First-principles data

ordered In0.5GaAl0.5S3 (space group #8) / MACE-MPA-0+D3(BJ) (machine-learned potential) (remark: without LO-TO splitting) / top zone-centre optical mode 371 cm⁻¹
LaPt4In (space group F-43m), -0.5% biaxial strain in the (001) plane / PBEsol / electronic density of states near the Fermi level (within about 0.2 eV) 0.471 states/eV per atom / energy relative to the unstrained structure 0.621 meV atom⁻¹ / ⟨σ_∥⟩ (tension positive) -1.078 GPa